{"compound": "gaseous IrI(CO)", "system": "name: carbonyliodoiridium", "method": "binary-encounter-Bethe (BEB) theory on Hartree-Fock orbitals with an ωB97M-V threshold", "remark": "not checked against measurements; a ground state's spin is unsure", "Maxwell-averaged electron ionisation rate coefficient ⟨σv⟩ at Te = 2 eV [m³/s]": 7.2e-16, "Maxwell-averaged electron ionisation rate coefficient ⟨σv⟩ at Te = 3 eV [m³/s]": 4.7e-15}
{"compound": "gaseous ZrCl3(NHMe)", "system": "name: trichloro(methylamido)zirconium", "method": "binary-encounter-Bethe (BEB) theory on G0W0 levels//ωB97X-D3(BJ)", "remark": "not checked against measurements", "Maxwell-averaged electron ionisation rate coefficient ⟨σv⟩ at Te = 2 eV [m³/s]": 3.9e-16, "Maxwell-averaged electron ionisation rate coefficient ⟨σv⟩ at Te = 3 eV [m³/s]": 3.7e-15, "Maxwell-averaged electron ionisation rate coefficient ⟨σv⟩ at Te = 5 eV [m³/s]": 2.6e-14, "Maxwell-averaged electron ionisation rate coefficient ⟨σv⟩ at Te = 10 eV [m³/s]": 1.4e-13}
{"compound": "gaseous Sn(OH)4", "system": "name: tetrahydroxotin", "method": "binary-encounter-Bethe (BEB) theory on G0W0 levels//ωB97X-D3(BJ)", "remark": "not checked against measurements", "Maxwell-averaged electron ionisation rate coefficient ⟨σv⟩ at Te = 2 eV [m³/s]": 1.2e-16, "Maxwell-averaged electron ionisation rate coefficient ⟨σv⟩ at Te = 3 eV [m³/s]": 1.3e-15, "Maxwell-averaged electron ionisation rate coefficient ⟨σv⟩ at Te = 5 eV [m³/s]": 1.1e-14, "Maxwell-averaged electron ionisation rate coefficient ⟨σv⟩ at Te = 10 eV [m³/s]": 6.5e-14}
{"compound": "gaseous YCp2(SiH3)", "system": "name: bis(cyclopentadienyl)(silyl)yttrium", "method": "binary-encounter-Bethe (BEB) theory on G0W0 levels//ωB97X-D3(BJ)", "remark": "not checked against measurements", "Maxwell-averaged electron ionisation rate coefficient ⟨σv⟩ at Te = 2 eV [m³/s]": 1.9e-15, "Maxwell-averaged electron ionisation rate coefficient ⟨σv⟩ at Te = 3 eV [m³/s]": 1.2e-14, "Maxwell-averaged electron ionisation rate coefficient ⟨σv⟩ at Te = 5 eV [m³/s]": 6.2e-14, "Maxwell-averaged electron ionisation rate coefficient ⟨σv⟩ at Te = 10 eV [m³/s]": 2.7e-13}
{"compound": "gaseous CoCl3", "system": "name: cobalt trichloride", "method": "binary-encounter-Bethe (BEB) theory on G0W0 levels//ωB97X-D3(BJ)", "remark": "not checked against measurements", "Maxwell-averaged electron ionisation rate coefficient ⟨σv⟩ at Te = 2 eV [m³/s]": 1.9e-16, "Maxwell-averaged electron ionisation rate coefficient ⟨σv⟩ at Te = 3 eV [m³/s]": 2e-15, "Maxwell-averaged electron ionisation rate coefficient ⟨σv⟩ at Te = 5 eV [m³/s]": 1.5e-14, "Maxwell-averaged electron ionisation rate coefficient ⟨σv⟩ at Te = 10 eV [m³/s]": 8.4e-14}
{"compound": "gaseous YMe2", "system": "name: dimethylyttrium", "method": "binary-encounter-Bethe (BEB) theory on G0W0 levels//ωB97X-D3(BJ)", "remark": "not checked against measurements", "Maxwell-averaged electron ionisation rate coefficient ⟨σv⟩ at Te = 2 eV [m³/s]": 2.2e-15, "Maxwell-averaged electron ionisation rate coefficient ⟨σv⟩ at Te = 3 eV [m³/s]": 9.3e-15, "Maxwell-averaged electron ionisation rate coefficient ⟨σv⟩ at Te = 5 eV [m³/s]": 3.6e-14, "Maxwell-averaged electron ionisation rate coefficient ⟨σv⟩ at Te = 10 eV [m³/s]": 1.3e-13}
{"compound": "gaseous ZnMe2(PMe3)", "system": "name: dimethyl(trimethylphosphine)zinc", "method": "binary-encounter-Bethe (BEB) theory on Hartree-Fock orbitals with an ωB97M-V threshold", "remark": "not checked against measurements", "Maxwell-averaged electron ionisation rate coefficient ⟨σv⟩ at Te = 2 eV [m³/s]": 7.2e-16, "Maxwell-averaged electron ionisation rate coefficient ⟨σv⟩ at Te = 3 eV [m³/s]": 4.9e-15}
{"compound": "gaseous BuPO3H2", "system": "name: butylphosphonic acid", "method": "binary-encounter-Bethe (BEB) theory on G0W0 levels//ωB97X-D3(BJ)", "remark": "not checked against measurements", "Maxwell-averaged electron ionisation rate coefficient ⟨σv⟩ at Te = 2 eV [m³/s]": 2.3e-16, "Maxwell-averaged electron ionisation rate coefficient ⟨σv⟩ at Te = 3 eV [m³/s]": 2.5e-15, "Maxwell-averaged electron ionisation rate coefficient ⟨σv⟩ at Te = 5 eV [m³/s]": 2e-14, "Maxwell-averaged electron ionisation rate coefficient ⟨σv⟩ at Te = 10 eV [m³/s]": 1.2e-13}
{"compound": "gaseous ClCN", "system": "name: cyanogen chloride", "method": "binary-encounter-Bethe (BEB) theory on G0W0 levels//ωB97X-D3(BJ)", "remark": "not checked against measurements", "Maxwell-averaged electron ionisation rate coefficient ⟨σv⟩ at Te = 2 eV [m³/s]": 5.5e-17, "Maxwell-averaged electron ionisation rate coefficient ⟨σv⟩ at Te = 3 eV [m³/s]": 6.7e-16, "Maxwell-averaged electron ionisation rate coefficient ⟨σv⟩ at Te = 5 eV [m³/s]": 5.8e-15, "Maxwell-averaged electron ionisation rate coefficient ⟨σv⟩ at Te = 10 eV [m³/s]": 3.6e-14}
{"compound": "gaseous SiCl4(NHMe2)", "system": "name: tetrachloro(dimethylamine)silicon", "method": "binary-encounter-Bethe (BEB) theory on G0W0 levels//ωB97X-D3(BJ)", "remark": "not checked against measurements", "Maxwell-averaged electron ionisation rate coefficient ⟨σv⟩ at Te = 2 eV [m³/s]": 4.8e-16, "Maxwell-averaged electron ionisation rate coefficient ⟨σv⟩ at Te = 3 eV [m³/s]": 4.5e-15, "Maxwell-averaged electron ionisation rate coefficient ⟨σv⟩ at Te = 5 eV [m³/s]": 3.2e-14, "Maxwell-averaged electron ionisation rate coefficient ⟨σv⟩ at Te = 10 eV [m³/s]": 1.7e-13}
{"compound": "gaseous HfCl(NMe2)", "system": "name: chloro(dimethylamido)hafnium", "method": "binary-encounter-Bethe (BEB) theory on G0W0 levels//ωB97X-D3(BJ)", "remark": "not checked against measurements; the spin-orbit correction may lower a closed shell slightly too much", "Maxwell-averaged electron ionisation rate coefficient ⟨σv⟩ at Te = 2 eV [m³/s]": 1.9e-15, "Maxwell-averaged electron ionisation rate coefficient ⟨σv⟩ at Te = 3 eV [m³/s]": 9e-15, "Maxwell-averaged electron ionisation rate coefficient ⟨σv⟩ at Te = 5 eV [m³/s]": 3.9e-14, "Maxwell-averaged electron ionisation rate coefficient ⟨σv⟩ at Te = 10 eV [m³/s]": 1.5e-13}
{"compound": "gaseous Zr(vinyl)(OMe)3", "system": "name: trimethoxo(vinyl)zirconium", "method": "binary-encounter-Bethe (BEB) theory on G0W0 levels//ωB97X-D3(BJ)", "remark": "not checked against measurements", "Maxwell-averaged electron ionisation rate coefficient ⟨σv⟩ at Te = 2 eV [m³/s]": 7.1e-16, "Maxwell-averaged electron ionisation rate coefficient ⟨σv⟩ at Te = 3 eV [m³/s]": 5.5e-15, "Maxwell-averaged electron ionisation rate coefficient ⟨σv⟩ at Te = 5 eV [m³/s]": 3.4e-14, "Maxwell-averaged electron ionisation rate coefficient ⟨σv⟩ at Te = 10 eV [m³/s]": 1.7e-13}